Simulation summary

formula; symmetry; case; functional; remark; result
Cr₃TeI₆Cl; P3m1, #156; -; r2SCAN+U+rVV10; -; "exfoliation energy 15.7 meV/Å²; exfoliation energy 75 meV/atom; layer step in vacuum level 0.06 eV"
Sc₄GeS₂; Cmcm, #63; dilute-limit Ga incorporation; r2SCAN; it replaces Ge; "heat of solution at saturation 0.08 eV; change of volume 1.4 Å³ per solute atom"
YAB (YAl₃(BO₃)₄); -; Si atom occupying an Al lattice site (Si(Al)); DD-RSH-CAM; -; "transition level above valence band (+1/0) 7.88 eV; transition level below conduction band (+1/0) 1.76 eV; transition level above valence band (0/-1) 7.94 eV; transition level below conduction band (0/-1) 1.70 eV"
C₆H₅AgN₂S; P2₁2₁2₁, #19; -; r2SCAN+rVV10; -; "exfoliation energy without relaxing the layer 19.7 meV/Å²; layer spacing in the crystal 8.75 Å; shortest contact between layers 2.42 Å"
Zr₂CO(0001); R3m, #160; O termination above Zr; r2SCAN; -; work function 5.52 eV
Al₅As₃S₃; Pmm2, #25; C atom occupying an As lattice site (C(As)), Wyckoff 1c, x = 0.5, y = 0, z = 0.26, in the chemical potential limit that most favors the defect; r2SCAN with HSE06 band edges; -; formation energy with Fermi level in mid gap 1.11 eV
La₂O₂(SO₄); C2/c, #15; neutral O vacancy (V(O)), at (0.09, 0.37, 0.79), Wyckoff 8f, μ_O at the O-rich limit; r2SCAN; -; "unrelaxed formation energy 3.43 eV; change of net moment 0.0 μB"
KAg₅S₃; P-62c, #190; F atom occupying a S lattice site (F(S)), Wyckoff position 6h (0.09, 0.87, 0.25), at the chemical potential limit most favourable to the defect; r2SCAN with HSE06 band edges; -; formation energy with Fermi level in mid gap 1.36 eV
monoclinic PrAl₃(BO₃)₄(11-1); -; 2 O termination above O, Al, O and B₃O₂; r2SCAN; -; outer atoms move out from slab middle (O) -0.09 Å
LiTlNd2Mo4O16; C2/c; Zr on Nd's site, in the growth that favours it most; r2SCAN with HSE06 band edges; further charges may be stable; formation energy with Fermi level in mid gap 0.76 eV
BaCu₆Ge₂S₈; Pbcm, #57; F atom occupying a S lattice site (F(S)), defect at 4d (0.42, 0.77, 0.25), synthesis conditions under which it forms most readily; r2SCAN with HSE06 band edges; -; "formation energy with Fermi level at valence band top (charge +1) 0.40 eV; formation energy with Fermi level at valence band top (charge 0) 2.10 eV; formation energy with Fermi level at valence band top (charge -1) 2.61 eV"
BiSiTe₃(0001); P-31m, #162; 3 Te termination above Si, from the bulk band edges; r2SCAN+rVV10; -; ionization energy 5.04 eV
CsTa(PO₄)₂(001); C2/m, #12; half a layer of Cs termination above O; r2SCAN; -; outer atoms move out from slab middle (Cs) -0.33 Å
schafarzikite-type MgSb₂O₄; -; Al atom occupying a Mg lattice site (Al(Mg)), Δμ at the growth limit of lowest defect ΔH_f; r2SCAN with HSE06 band edges; -; formation energy with Fermi level in mid gap -0.09 eV
chalcopyrite MgSiP₂(001); -; half a layer of P termination above MgSi, from the bulk band edges; HSE06; -; electron affinity 4.15 eV
Bi4V2O11; Cm; Ce on Bi's site, site 4b at 0 0.16 0; r2SCAN with HSE06 band edges; The perfect crystal gains by a distortion that a defect or a carrier set off in another calculation, so it is probably unstable at 0 K, and these numbers are for the undistorted form; "zero phonon line (hole capture at charge 0) 2.05 eV; relaxation energy (hole capture at charge 0) 0.71 eV; mean phonon energy (hole capture at charge 0) 57 meV; classical barrier to nonradiative capture (hole capture at charge 0) 0.63 eV; emission peak if radiative (hole capture at charge 0) 1.34 eV; emission width at 300 K (hole capture at charge 0) 0.53 eV"
CsTmZnTe3; Cmcm; F on Te's site, site 8f at 0 0.38 0.55, in the growth that favours it most; r2SCAN+rVV10 with HSE06 band edges; -; formation energy with Fermi level in mid gap 1.58 eV
ZnSe; -; Ag migration by the interstitial mechanism, zinc-blende, charge +1; RPA+ on r2SCAN's orbitals; this method missed its lab check; migration barrier (in all three dimensions) 0.33 eV
Cu₃Ga₂(SeO₃)₆(010); P2₁/c, #14; half a layer of O termination above Se (out of Se₂O), O, O (out of 4 O), 2 Ga (out of CuGa₂) and 4 O, from the bulk band edges; HSE06; -; ionization energy 8.03 eV
Y3Cu4Si4; Immm; (121) surface, ending in Cu over Si; r2SCAN; -; outer atoms move out from slab middle (Cu) -0.28 Å
AgCu2AsS4; I-42m; Mg on Cu's site; r2SCAN with HSE06 band edges; -; "transition level above valence band (+1/0) 1.18 eV; transition level below conduction band (+1/0) 0.01 eV"
InAl₄Sb₅; Imm2, #44; Si atom occupying an Al lattice site (Si(Al)), 4d site at (0, 0.4, 1.0); r2SCAN+rVV10 with HSE06 band edges; -; "transition level above valence band (+1/0) 1.29 eV; transition level below conduction band (+1/0) 0.31 eV; transition level above valence band (0/-1) 1.30 eV; transition level below conduction band (0/-1) 0.30 eV"
monoclinic HfO₂; -; F atom occupying an O lattice site (F(O)); PBE0; -; "transition level above valence band (+1/0) 5.93 eV; transition level above valence band (0/-1) 6.05 eV"
Cs2RbYF6; Fm-3m; (210) surface, ending in F over 2 Cs, from the bulk band edges; r2SCAN; -; electron affinity 0.28 eV
half-Heusler ScPdSb; F-43m; (100) surface, ending in Pd over ScSb; r2SCAN; -; work function 3.49 eV
NaBr; -; one cation vacancy plus one anion vacancy, rock-salt; HSE06; -; formation energy (far apart and fully charged) 1.79 eV
LuCo₂Ge₂(001); I4/mmm, #139; Lu termination above Ge and, on the other side, Ge termination above 2 Co; r2SCAN; -; "mean surface energy 1.46 J/m²; mean tensile surface stress averaged over directions 0.0 N/m"
Sr₂BN₂F; Pnma, #62; -; r2SCAN with HSE06 band edges; only lower bounds; "p type limit above valence band 1.07 eV; n type limit below conduction band -0.37 eV"
Sr₃MgPtO₆(10-11); R-3c, #167; O termination above SrMg, from the bulk band edges; HSE06; -; ionization energy 4.83 eV
MgCd₂S₃; Imm2, #44; Cd-on-S antisite defect (Cd(S)), at (0, 0.5, 0.27) on the 2b Wyckoff position; r2SCAN with HSE06 band edges; -; "transition level above valence band (+3/+2) 0.26 eV; transition level below conduction band (+3/+2) 2.52 eV"
CuZn₂GaS₄; I-42m, #121; N atom occupying a S lattice site (N(S)), Δμ at the growth limit of lowest defect ΔH_f; r2SCAN with HSE06 band edges; further charges may be stable; formation energy with Fermi level in mid gap 1.81 eV
As₂O₃; C2, #5; -; r2SCAN+rVV10; -; "calculated layer band gap 4.50 eV; calculated layer least direct gap 4.87 eV"